Compound & Space group & System & Functional & Remark & Result & experiment \\
\hline
AsGeLaPt$_{2}$ & Pmm2, #25 & - & PET-MAD-S 1.6 (machine-learned potential) & - & formation energy per atom -1.03 eV atom⁻¹ & - \\
theta-NTa & - & 9 GPa & GGA-PBEsol & - & electronic DOS in a window of about ±0.2 eV centered on the Fermi energy 0.035 states/eV per atom & - \\
AlC$_{2}$PbY$_{6}$ & P4/mmm, #123 & -2% equibiaxial strain in (001) & WC & - & atomic volume 22.0 Å3/atom & - \\
HfO$_{8}$Sn$_{2}$Ti & I$\bar{4}$2m, #121 & - & GGA-PBEsol & doubtful & reciprocal of the direction-averaged inverse hole effective mass 4.508 m0 & - \\
Si$_{2}$TiV & Pmm2, #25 & -1.2% equibiaxial strain in (010) & GGA-PBEsol & - & electronic DOS in a window of about ±0.4 eV centered on the Fermi energy 0.692 states/eV per atom & - \\
Al$_{4}$As$_{3}$Sb & P$\bar{4}$3m, #215 & - & GGA-PBEsol & - & bulk elastic modulus 67 GPa & - \\
Ti2TaNbN4 & P2/m & - & r²SCAN & - & electronic DOS in a window of about ±0.2 eV centered on the Fermi energy 0.429 states/eV per atom & - \\
SSeZn$_{2}$ & P$\bar{4}$m2, #115 & - & PBE0@PBE & - & calculated energy band gap 3.46 eV & - \\
AsAlO3 & R3m & - & GW (G₀W₀@PBE) & - & calculated energy band gap 5.51 eV & - \\
ZrTaTi2Si4 & Cmmm & -2.25% biaxial strain in the (001) plane, other dimensions held & optB88-vdW & - & electronic DOS in a window of about ±0.2 eV centered on the Fermi energy 0.536 states/eV per atom & - \\
HfNiGe2Si2 & C2 & on the lattice of TiNiGe2Si2 & GGA-PBE & - & electronic DOS in a window of about ±0.2 eV centered on the Fermi energy 0.503 states/eV per atom & - \\
fcc Cu & - & 1.5 GPa & GGA-PBEsol & - & length of lattice vector a 3.556 Å; ρ 9.389 g/cc; mean NN distance 2.514 Å; shortest center-to-vertex distance in the Cu coordination polyhedron 2.514 Å; first-shell Cu bond distance (max.) 2.514 Å; volume change -0.871 % & Cu (fcc, Fm-3m) at ambient pressure: a = 3.61 Å (298 K), density 8.92 g/cm³ (298 K) \\
In6GaAs7 & R3m & +1% biaxial strain in the (0001) plane & GGA-PBE & - & length of lattice vector a 4.379 Å; unit cell dimension c 73.92 Å; ρ 5.207 g/cc; mean NN distance 2.649 Å; shortest center-to-vertex distance in the As coordination polyhedron 2.497 Å; first-shell As bond distance (max.) 2.686 Å & - \\
CoHgMn$_{6}$O$_{12}$ & R$\bar{3}$, #148 & - & PBE+U & - & max. atomic spin moment m$_{s}$ 3.950 Bohr magnetons & - \\
NbSi$_{2}$ & I4/mmm, #139 & using the MoSi$_{2}$ cell parameters & GGA-PBE & - & electronic DOS in a window of about ±0.2 eV centered on the Fermi energy 0.317 states/eV per atom; average v$_{F}$ 6.827 10⁵ m/s & - \\
AlBN$_{2}$ & P3m1, #156 & +3% equibiaxial strain in (0001) & r²SCAN & - & reciprocal of the direction-averaged inverse hole effective mass 0.791 m0; E(ε) − E(0) 26.70 meV atom⁻¹; ⟨σ$_{∥}$⟩ (tension positive) 16.49 GPa & - \\